With DFT-r2SCAN, we obtain for the point defect $\mathrm{Li_{i}}$ in LiInSe$_2$ (R$\bar{3}$m, rhombohedral) a binding energy of a single interstitial Li atom of 0.59 eV, an insertion voltage V$_{ins}$ (one Li atom added) of 0.59 V, a partial atomic volume of a single added Li atom of 20.2 Å³ and a change in the cell's net magnetic moment due to a single lithium interstitial of 0.00 Bohr magnetons.

Calculations on Li$_4$Re$_4$O$_7$SeF$_{16}$ (P1, triclinic) with r²SCAN+rVV10 yield a cell volume per atom of 12.7 Å^3/atom.

With DFT-r2SCAN, we obtain for the (100) facet of rock-salt ZrN (Fm$\bar{3}$m, cubic) a DFT-r2SCAN reaction barrier for H$_2$ dissociation starting from the free molecule and clean surface of 0.43 eV, an E$_a$(H$_2$* dissociation, r2SCAN) of 0.57 eV, a r²SCAN transition state energy for dissociative chemisorption of H$_2$ of 0.43 eV and a ΔE$_{ads}$ of undissociated H$_2$ at the r²SCAN level of -0.15 eV.

Calculations on the (100) facet of LuZrTe (P4/nmm, tetragonal) with r²SCAN+rVV10 yield a specific surface energy of 1.29 J m-2.

Calculations on TiV$_2$Ru$_5$Ge$_2$ (R$\bar{3}$m, rhombohedral) with DFT-r2SCAN yield a density of 9.83 g/cm^3, an energy of cohesion of 5.86 eV per atom and a density of states at the Fermi energy of 0.471 per eV per atom.

Calculations on Ge: the Ge(001) surface with 3 P and 3 H added, structure 9d03e5 with PBEsol yield a total energy change from the initial state of 0.26 eV.

With band alignment in G0W0 (on r²SCAN's bands), we obtain for the (010) facet of MoO$_3$ (Ima2, orthorhombic) a G0W0 ionization potential of 9.15 eV and a G0W0 electron affinity of the most stable surface of 5.68 eV. Measurements on MoO3 (Pnma) find an ionisation energy of 9.5 eV and an electron affinity of 6.4 eV.

Calculations on InTaS$_2$ (P$\bar{6}$m2, hexagonal) with DFT-r2SCAN yield a cell volume per atom of 20.9 Å^3/atom.

With DFT-r2SCAN, we obtain for Rh$_2$GaSn$_3$ (Cmmm, orthorhombic) a heat of formation of -0.38 eV per atom.

With DFT-PBE, we obtain for the (105) facet of Pt$_2$Cu (I4/mmm, tetragonal) a specific surface energy of 1.63 J m-2.

With PBEsol, we obtain for SiC: 4H-SiC with 1 B, 2 C and 1 O added, and 1 Si removed, in charge state −1, structure ed71ff a total energy change from the initial state of -1.86 eV.

With DFT-PBE, we obtain for the (100) facet of LiTiO$_2$ (I4$_1$/amd, tetragonal) a specific surface energy of 0.92 J m-2.

With r²SCAN+rVV10, we obtain for RbSiN2H (Cmce) a density of 3.50 g/cm^3, a decomposition energy (negative if stable) of 26 meV per atom and an energy of cohesion of 4.31 eV per atom.

Calculations on ordered Ba$_{0.5}$Ca$_{0.5}$Te (R$\bar{3}$m, rhombohedral) with r²SCAN+rVV10 yield a magnetic moment of 0.00 μ_B/atom.

With r²SCAN (on a learned potential's structures, which DFT didn't relax again where its forces were small, with any size correction from that potential's own relaxations), we obtain for Sr$_3$CaZrO$_6$ (R$\bar{3}$c, rhombohedral) (ion: H, by: interstitial, directions: 1) an E$_m$(H_i) of 0.39 eV.

Calculations on CmNiSi3 (I4mm) (compare: structure) with BEEF-vdW against the same structure yield an E − E$_{ref}$ in BEEF-vdW (ref: lower-energy structure in the trial report) of 19 meV per atom.